Simulation summary

compound	space group	case	functional	remark	result
Rb₂LiScF₆	Fm-3m	-	DFT-PBEsol	-	frequency of the lowest Γ-point optical mode (negative values denote imaginary frequencies) 96.76 1/cm; ⟨ε∞⟩ 2.345; long-wavelength index of refraction (isotropic average) 1.531; extraordinary minus ordinary refractive index 0.000
SbF₃	Ama2	-	rVV10	-	frequency of the lowest Γ-point optical mode (negative values denote imaginary frequencies) 65.44 1/cm
ZnGa₂SiAs₄	I-42m	-	DFT-PBEsol	-	frequency of the lowest Γ-point optical mode (negative values denote imaginary frequencies) 73.02 1/cm
AgIn₃As₂S₂	P-4m2	at 4.5 GPa	DFT-r2SCAN	-	frequency of the lowest Γ-point optical mode (negative values denote imaginary frequencies) 18.99 1/cm
cinnabar CdTe	-	+1.2% biaxial strain in the (10-10) plane	DFT-PBEsol	-	frequency of the lowest Γ-point optical mode (negative values denote imaginary frequencies) 11.60 1/cm
Ni₆In₅Sn	R32	-	PET-OMAD-S (machine-learned potential)	-	frequency of the lowest Γ-point optical mode (negative values denote imaginary frequencies) 56.53 1/cm
HfPdAgCd	F-43m	-	PET-OMat-S (machine-learned potential)	-	frequency of the lowest Γ-point optical mode (negative values denote imaginary frequencies) 87.79 1/cm
MnZnSe2	P-4m2	-	rVV10	not the ground state	frequency of the lowest Γ-point optical mode (negative values denote imaginary frequencies) 79.59 1/cm
Zr₂Cu₃Si	R-3m	-	PET-OMat-S (machine-learned potential)	-	frequency of the lowest Γ-point optical mode (negative values denote imaginary frequencies) 113.6 1/cm
Li4AgCl5	R3m	on the lattice of Li4AgBr5	DFT-r2SCAN	-	frequency of the lowest Γ-point optical mode (negative values denote imaginary frequencies) 27.29 1/cm; ⟨ε∞⟩ 2.404; long-wavelength index of refraction (isotropic average) 1.550; extraordinary minus ordinary refractive index -0.009
eta-AuSn4	Ccce	-	MACE-MPA-0 (machine-learned potential)	-	frequency of the lowest Γ-point optical mode (negative values denote imaginary frequencies) 15.50 1/cm
ZrSn2S3Se3	P3m1	on the lattice of ZrPt2S3Se3	r2SCAN+D3(BJ)	-	frequency of the lowest Γ-point optical mode (negative values denote imaginary frequencies) 40.55 1/cm